Simulation summary

Q: What does DFT-PBE give for a 2D form of Pb4S3O (remark: doubtful: the cell and its end members may not have kept one structure)?
A: The energy of mixing from PbO and PbS as such sheets is 96.77 meV/atom.